First-principles data

Crystal	Symmetry	Functional	Result
AlMnBaF7	#15	r²SCAN+U	electron band mass 0.57 m_0
BeZnTe2	#122	r²SCAN+rVV10	energy spacing of the two uppermost valence bands 0.00 eV
Al17Pd8Si4	#88	r2SCAN	single-crystal elastic constant C16 6.9 GPa
Y2NiPt3Al2	P3m1	r2SCAN	ħω_p 4.55 eV; rms band velocity at the Fermi level 5.29 ×10⁵ m/s; bulk resistivity × electron mean free path 14.0 ×10⁻¹⁶ Ω m²; lowest free-carrier plasma energy 3.68 eV; largest intraband plasma frequency 4.93 eV; ρλ along the most favorable axis 12.2 ×10⁻¹⁶ Ω m²